Simulation summary

| Compound | System | Theory | Remark | Result |
|---|---|---|---|---|
| Sb2Te3 | recoiling Te atom, tetradymite structure, bonded to 3 Sb, 140-atom cell at 0 K, at r2SCAN+rVV10's lattice, kicked along [0.93 -1 0.07 0.06], 19° from pointing at a bonded neighbour, on a line that passes 1.0 Å from the Sb atom 2.8 Å ahead, one trajectory after a recoil of 18.8 eV | r2SCAN molecular dynamics | - | PE at 7.22 fs, referenced to the perfect lattice 0.38 eV; PE at 11.51 fs, referenced to the perfect lattice 1.21 eV; PE at 15.92 fs, referenced to the perfect lattice 2.90 eV; PE at 23.21 fs, referenced to the perfect lattice 7.14 eV; PE at 36.42 fs, referenced to the perfect lattice 6.15 eV; PE at 54.32 fs, referenced to the perfect lattice 6.54 eV |
| IGZO (InGaZnO4) | primary knock-on oxygen atom, layered, ordered Ga/Zn sites, lattice constants b < a < c, 2 Ga + 2 Zn neighbours, 182 atoms, T = 0 K, PKA direction [0.08 1 0.03], 40° from the nearest bond direction, impact parameter 0.6 Å on the O atom 3.2 Å along the path, single run with E_PKA = 17.2 eV | r2SCAN molecular dynamics | may be off, as a trajectory didn't conserve energy well; may depend on the k-points and the cell's size | PE at 3.12 fs, referenced to the perfect lattice 1.39 eV; PE at 3.91 fs, referenced to the perfect lattice 2.16 eV; PE at 5.5 fs, referenced to the perfect lattice 4.04 eV; PE at 8.91 fs, referenced to the perfect lattice 5.63 eV; PE at 12.76 fs, referenced to the perfect lattice 5.06 eV; PE at 18.79 fs, referenced to the perfect lattice 8.33 eV |
| boron nitride (BN) | primary knock-on boron atom, h-BN structure, bonded to 3 N, 192-atom cell, 0 K, r2SCAN+rVV10 lattice parameters, PKA direction [-1 0.31 0.69 0.57] in four-index notation, 47° off-bond, 0.8 Å impact parameter on the N atom 4.0 Å ahead, individual trajectory, recoil energy 42.8 eV | PBEsol on r2SCAN geometries | not checked against measurements | maximum potential energy along the trajectory relative to the perfect crystal 32.38 eV |